Simulation summary

* FePtAl2 [P4/mmm]: DFT-r2SCAN (remark: without LO-TO splitting) highest phonon wavenumber at q = 0 (without LO–TO splitting) 462 cm-1
* CdPb2S3 [Immm], same cell size and shape as MgPb2S3: DFT-r2SCAN (remark: without LO-TO splitting) highest phonon wavenumber at q = 0 (without LO–TO splitting) 246 cm-1
* FeAlGe [P4/nmm], under +6.75% shear between [110] and [001]: DFT-HSE06 (remark: without LO-TO splitting) highest phonon wavenumber at q = 0 (without LO–TO splitting) 375 cm-1
* MgCd2HgSe4 [Amm2]: PET-OMat-S+D3(BJ) (machine-learned potential) (remark: without LO-TO splitting) highest phonon wavenumber at q = 0 (without LO–TO splitting) 281 cm-1
* PtAg3 [P4/mmm]: DFT-r2SCAN (remark: without LO-TO splitting) highest phonon wavenumber at q = 0 (without LO–TO splitting) 175 cm-1
* ZrSnPtS6 [P3m1], under +2.25% shear between [11-20] and [1-100]: rVV10 (remark: without LO-TO splitting) highest phonon wavenumber at q = 0 (without LO–TO splitting) 339 cm-1
* Ba2Ga2TaNbO10 [P-1], +1.2% biaxial strain in the (001) plane: DFT-PBEsol (remark: without LO-TO splitting) highest phonon wavenumber at q = 0 (without LO–TO splitting) 868 cm-1
* VIr2Zn [P4/mmm]: PET-OMat-S (machine-learned potential) (remark: without LO-TO splitting) highest phonon wavenumber at q = 0 (without LO–TO splitting) 270 cm-1